Simulation summary

C<sub>4</sub>H<sub>5</sub>NO<sub>4</sub>²⁻ coordination to aqueous [Cu(H<sub>2</sub>O)<sub>4</sub>]⁺ forming [Cu(C<sub>4</sub>H<sub>5</sub>NO<sub>4</sub>)(H<sub>2</sub>O)]⁻ with loss of 3 H<sub>2</sub>O, ligand, in any protonation state: L-aspartate by PBE0-D3(BJ)/SMD//B3LYP-D4 with no outer waters (remark: the same calculation in ωB97M-V/SMD missed its lab check; the method's mean absolute error on like measurements is 8.8 log units) → log10 of the binding constant at 25 °C 13.6
gaseous GeOF2, name: difluorooxogermanium by CCSD(T)//ωB97X-D3(BJ) → vertical ionization energy 12.09 eV
V- and N-doped o-Hf<sub>0.5</sub>Zr<sub>0.5</sub>O<sub>2</sub> (Pca2₁), V on 6.25% of cation sites and N on 3.12% of anion sites, stress-free, one quasi-random Hf15Zr15V2O62N2 cell, single domain, axis 1 the long one and 3 along the polarization as counted from fluorite by HSE06 hybrid DFT (remark: not checked against measurements) → elastic constant C11 286 GPa, elastic constant C22 389 GPa, elastic constant C33 386 GPa, elastic constant C23 126 GPa, elastic constant C13 79 GPa, elastic constant C12 112 GPa
bare Ru(0001), HfI4 adsorbed on a full inhibitor layer of butanethiol (bound by BuSH → C4H9S* + ½ H2; 5.7 per nm²), less one molecule per cell,, 1.57 nm² cell, gas at 10 Pa by transition-state theory on rev-vdW-DF2//r²SCAN+rVV10 (remark: not checked against measurements; it binds more strongly between the inhibitors; rates may be too high at low temperature; with estimated vibrations) → log10 of the equilibrium fractional coverage by the intact molecule, ignoring reactions (250 °C) -8.8
intermediate in the aqueous cleavage of the Ga-Sb bond of Ga(OH)2(H2O)-SbH2 (a cluster model of GaSb) by water, 3 further explicit waters, in pure water, hydrolysis; at this point: with the bond whole and no new group other than water on the metal by B3LYP-D4/C-PCM → Ga-Sb distance (bond to the leaving group) 2.710 Å
Re(0001) with 8.6×10¹⁴ F/cm² on its terrace, etch step *ReO3 + *F → ReO3F(g) (the Re is an adatom, and takes F from the terrace), 1.05 nm² cell by r²SCAN+rVV10 (remark: not checked against measurements) → reaction energy (to the adsorbed product in its lowest form found) 0.51 eV
ion-pair production in the gas phase (e + TaFCl<sub>2</sub> → TaCl<sub>2</sub>⁺ + F⁻ + e) by PBE0-D3(BJ)//ωB97X-D3(BJ) (remark: not checked against measurements; a ground state's spin is unsure) → thermochemical threshold energy at 0 K 10.78 eV
wurtzite-structure AlN with 33.3% of its cation sites occupied by Lu, (0001) film at +3% biaxial strain, one quasi-random Al32Lu16N48 cell, single domain by DFT (PBEsol) (remark: not checked against measurements) → elastic constant C11 246 GPa, elastic constant C12 118 GPa, elastic constant C13 119 GPa, elastic constant C33 162 GPa, elastic constant C44 103 GPa
amorphous phase of InGaZnO<sub>4</sub> (270 K/ps quench), Ga atom (bonded to 4 O; 3.38 Å from the defect) at an O vacancy holding one H (charge -1; as H on metal; the missing O was bonded to 1 In and 2 Ga; nearest metals Ga at 1.7 Å, Ga at 1.8 Å, In at 2.5 Å, Ga at 3.4 Å and Zn at 3.4 Å) by r2SCAN meta-GGA (remark: such values missed their lab check; a learned potential made the glass; metals trap two of the electrons, and in HSE06 such forms are almost never as stable as charge +1; includes a lasting rearrangement of the glass) → quadrupole coupling C_Q of ⁷¹Ga 12.8 MHz, field-gradient asymmetry η 0.29
clean Si(001)-2×1 terminated by a monolayer of Ge, reaction Ge2H6(g) → GeH3* + GeH3* (dissociative adsorption; the two halves go to facing atoms of two dimer rows) at whichever two nearby dimer atoms give the lowest path (bare Ge and bare Ge), 2.36 nm² cell by rev-vdW-DF2//r²SCAN+rVV10 (remark: r2SCAN+rVV10 missed its lab check on barriers) → activation barrier (from the adsorbed state) 0.65 eV, transition-state energy (relative to the separated reactants) 0.09 eV, reverse barrier 1.32 eV, overall barrier (largest rise from any state to a later one) 0.65 eV
Ge_ad on free-standing ML 2H-MoS<sub>2</sub> by rev-vdW-DF2 (remark: such values missed their lab check) → transition level above valence band (+2/+1) 0.00 eV, transition level below conduction band (+2/+1) 1.72 eV, transition level relative to the vacuum level (+2/+1) -6.16 eV, transition level above valence band (+1/0) 0.86 eV, transition level below conduction band (+1/0) 0.87 eV, transition level relative to the vacuum level (+1/0) -5.30 eV
OH-terminated amorphous HfO<sub>2</sub> (6.7 OH nm⁻²), reaction [C2H3O2]* + Ru(tmm)(CO)3 → [C2H3O2]Ru(tmm)(CO)2* + CO (Ru(tmm)(CO)3 = tricarbonyl(trimethylenemethane)ruthenium) at a full inhibitor layer of acetic acid (bound by AcOH + OH* → C2H3O2* + H2O; 6.7 per nm²), less one molecule per cell,, 1.19 nm² cell, gas at 10 Pa by transition-state theory on rev-vdW-DF2//r²SCAN+rVV10 (remark: not checked against measurements; an unconfirmed saddle; one patch of a glass that a learned potential made; with estimated vibrations) → Arrhenius activation energy of the reaction from the adsorbed state (250 °C) 1.77 eV, log10 of the rate constant of the reaction from the adsorbed state in s⁻¹ (250 °C) -3.8, log10 of the reverse rate constant in s⁻¹ (250 °C) 6.2, log10 of the reaction probability per collision (250 °C) -17.9
diamond cubic Si (Fd-3m), Al on Si's site next to B on Si's site, in its lowest form at each charge by r2SCAN meta-GGA → lowest principal value of the elastic dipole (positive if it expands the crystal) (charge -1, Fermi level at the valence band top) -11.1 eV, middle principal value of the elastic dipole (positive if it expands the crystal) (charge -1, Fermi level at the valence band top) -5.4 eV, highest principal value of the elastic dipole (positive if it expands the crystal) (charge -1, Fermi level at the valence band top) -5.4 eV
loss of one H atom from adsorbed CHNH<sub>2</sub> to the Co(0001) surface, leaving CNH<sub>2</sub>* and H* by harmonic transition-state theory on RPBE//rev-vdW-DF2 (remark: the program warned about an electronic state) → log10 of the forward rate constant in s⁻¹ (200 °C) 13.0, log10 of the forward rate constant in s⁻¹ (300 °C) 13.1, log10 of the forward rate constant in s⁻¹ (400 °C) 13.1, log10 of the backward rate constant in s⁻¹ (300 °C, per site at unit coverages) 5.3
aqueous equilibrium [Fe(CN)3(H2O)3]⁻ + CN⁻ ⇌ [Fe(CN)4(H2O)2]²⁻ + H2O, ligand, in any protonation state: cyanide by r²SCAN-D4/SMD//B3LYP-D4 with no outer waters (remark: the same calculation in ωB97M-V/SMD missed its lab check; the method's mean absolute error on like measurements is 8.8 log units; a species may have a lower form) → log10 of the binding constant at 25 °C 21.7
Al (Fm-3m), free-standing 0.87 nm diameter [100] nanowire, 15 atoms per repeat, 300 K, current along the wire by RPBE on rescaled r²SCAN geometries (remark: not checked against measurements) → ballistic conductance (Fermi level shifted by -0.2 eV) 8.49 G₀, ballistic conductance (Fermi level shifted by -0.1 eV) 8.37 G₀, ballistic conductance (Fermi level shifted by +0.1 eV) 7.24 G₀, ballistic conductance (Fermi level shifted by +0.2 eV) 7.80 G₀
clean α-Al<sub>2</sub>O<sub>3</sub>(0001), reacted AlEt3 (split into C2H5Al (on O) and 2 × C2H5 (on Al)), coverage 0.73 per nm² by r²SCAN on r²SCAN+rVV10 geometries (remark: other products may be lower) → shift of the vacuum level by the adsorbate (relative to the adsorbate-free surface) 0.75 eV
monoclinic zirconium(IV) oxide, N interstitial, charge +2, spin 1/2, about C1 symmetry, nucleus: N with 2 O at 1.35 to 1.36 Å and 3 Zr at 2.41 to 2.93 Å, part of the defect and with the most spin by HSE06 hybrid DFT → net p spin on the atom (in its PAW sphere) 0.497 electrons
pristine hexagonal La<sub>2</sub>O<sub>3</sub>(0001), C atom (in C2H6N; bonded to 3 H and N, and to La of the surface; C-N 1.47 Å, C-surface La 3.06 Å) of the adsorbed product of the step Hf(NMe2)4 → Hf(NMe2)3* + NMe2*, coverage 0.83 per nm² by HSE06 ΔSCF on r²SCAN+rVV10 geometries (remark: not checked against measurements; the product may have lower forms; a little less sure, as it converged slowly) → core-level C 1s binding-energy shift (relative to C bonded to 3 H and N in gaseous Hf(NMe2)4) -1.13 eV
gas-phase reaction RuCl4 + CH3OH → Ru(CH3O)Cl3 + HCl by ωB97M-V//ωB97X-D3(BJ) (remark: this method missed its lab check on activation energies; the saddle lies below the separated products; a ground state's spin is unsure) → activation enthalpy at 298 K (from separated reactants, singlet path) 13.2 kJ/mol
LiPd (P-6m2) by r2SCAN meta-GGA (remark: not checked against measurements) → squared Drude plasma energy (along a) 52.5 eV², squared Drude plasma energy (along c) 12.1 eV²
an isolated pair of neutral Co and Hf atoms, lowest electronic state found, head-on collision, by centre-of-mass energy by scalar-relativistic MP2 (remark: not checked against measurements; lacks spin-orbit coupling, which matters here; less sure, as one determinant describes the pair poorly) → distance of closest approach (at 100 eV) 1.030 Å
3C-SiC (F-43m), Co on C's site by DD-RSH-CAM (remark: less sure for a partly filled d or f shell; a lower state may be missing; this method missed its lab check) → transition level above valence band (+3/+2) 0.66 eV, transition level below conduction band (+3/+2) 1.79 eV, transition level above valence band (+2/+1) 1.54 eV, transition level below conduction band (+2/+1) 0.90 eV
180° domain wall on (110) in polar orthorhombic (Pca21) Hf<sub>0.5</sub>Zr<sub>0.5</sub>O<sub>2</sub>, with the tetragonal pattern kept and the polar layers in register, cations ordered in planes that alternate along b by HSE06 on r²SCAN+rVV10 geometries (remark: not checked against measurements) → calculated band gap (of a single domain, on the supercell's k-mesh) 5.7 eV, calculated band gap (with the walls, on the supercell's k-mesh) 5.7 eV, valence band edge relative to a single domain's 0.04 eV, conduction band edge relative to a single domain's 0.00 eV
gas-phase reaction CuCl(PF3) → CuCl + PF3 by a collision-limit estimate on PBE0-D3(BJ) (remark: not checked against measurements) → log10 of an upper bound on the high-pressure rate constant in s⁻¹ (200 °C) 0.7, log10 of an upper bound on the high-pressure rate constant in s⁻¹ (300 °C) 3.7, log10 of an upper bound on the high-pressure rate constant in s⁻¹ (400 °C) 5.8
gas-phase reaction Ti(NMe2)4(NH2Me) → Ti(NMe2)4 + MeNH2 by PBE0-D3(BJ) → Ti-N distance to the leaving ligand in the reactant 2.420 Å, total Wiberg-Mayer bond order to the leaving ligand 0.21, relaxed force constant of the bond that breaks 39 N/m, Bader charge on the leaving ligand in the reactant 0.04 e, electronic dissociation energy to unrelaxed fragments 72 kJ/mol
a stack of Al2O3 on Ga-terminated GaAs(001), interface 2, the lower cation-terminated (001) face of GaAs against Al2O3 by r2SCAN meta-GGA (remark: one small model of the interface; the same calculation in HSE06 missed its lab check) → valence band offset (VBM of GaAs less that of amorphous Al2O3) 2.15 eV, conduction band offset (CBM of amorphous Al2O3 less that of GaAs) 1.37 eV
HI on Co/Si-terminated CoSi(100) by RPBE//rev-vdW-DF2 (remark: the same calculation in rev-vdW-DF2 missed its lab check on binding energies) → harmonic free energy of adsorption at 10 Pa (200 °C) 0.82 eV, harmonic free energy of adsorption at 10 Pa (300 °C) 1.04 eV, harmonic free energy of adsorption at 10 Pa (400 °C) 1.25 eV
amorphous ternary oxide containing gallium and zinc in a mole ratio of 5 to 1, Ga atom (neighbours O at 1.83, 1.83 and 1.89 Å; nearest metal Ga at 3.03 Å; 1.91 Å from the defect) with the most spin in its sphere at an O vacancy (charge +1; the missing O was bonded to 3 Ga; nearest metals Ga at 1.8 Å, Ga at 1.9 Å, Ga at 2.5 Å, Zn at 3.1 Å and Ga at 3.4 Å) by LAK on r²SCAN geometries (remark: not checked against measurements; a learned potential made the glass; the isotropic part lacks core polarization; this form is never the stable one in HSE06) → isotropic ⁶⁹Ga hyperfine coupling 1954 MHz, principal ⁶⁹Ga hyperfine value (smallest in size) 1882 MHz, principal ⁶⁹Ga hyperfine value (middle in size) 1884 MHz, principal ⁶⁹Ga hyperfine value (largest in size) 2095 MHz
zinc-blende GaAs (F-43m), interstitial W, charge 0, atom: As with 4 Ga at 2.44 to 2.50 Å and 1 W at 2.85 Å, 2.9 Å from the defect by r²SCAN ΔSCF (remark: such values missed their lab check; one k-point can split like atoms by about 0.3 eV) → core-level As 3d binding-energy shift (relative to the perfect crystal) -0.08 eV, initial-state part of the As 3d shift (relative to the perfect crystal) 0.00 eV, final-state (screening) part of the As 3d shift (relative to the perfect crystal) -0.08 eV
gas-phase dissociation SnF4(OMe2) → SnF3(OMe2) + F by r²SCAN-D4//ωB97X-D3(BJ) (remark: not checked against measurements) → bond dissociation energy at 0 K 4.71 eV
missing oxygen atom in amorphous In-Ga-Zn oxide with In, Ga and Zn in the atomic ratio 10:1:1, 177-atom sample no. 7 by HISS + transition-state theory with r²SCAN prefactors (remark: a learned potential made the glass; not checked against measurements; the highest saddle's energy is only estimated; corrected for the glass's own relaxation) → log10 of the defect's diffusivity in cm²/s (at 300 °C, Fermi level at the conduction band minimum, with trapping at charge 0) -13.2, log10 of the defect's diffusivity in cm²/s (at 400 °C, Fermi level at the conduction band minimum, with trapping at charge 0) -11.6